Calculated properties

## otherwise H-terminated Si(001)-(2×1) with rebonded SB steps, reaction Si2H6(g) → SiH3* + SiH3* (dissociative adsorption) at two neighbouring rebonded atoms at a step's foot (bare Ge and bare Ge), 4.73 nm² cell
r2SCAN+rVV10 results
length of the shorter of the two newly formed Si–Ge bonds in the product: 2.38 angstrom
length of the longer of the two newly formed Si–Ge bonds in the product: 2.39 angstrom

## otherwise chlorine-terminated Ge(001) 2x1 surface, reaction SiHCl3(g) → SiHCl2* + Cl* (dissociative adsorption) at the two atoms of one dimer (bare Ge and bare Ge), 2.56 nm² cell
r2SCAN+rVV10 results
r(Si-Ge), bond formed, in the product geometry: 2.40 angstrom
r(Cl-Ge), bond formed, in the product geometry: 2.17 angstrom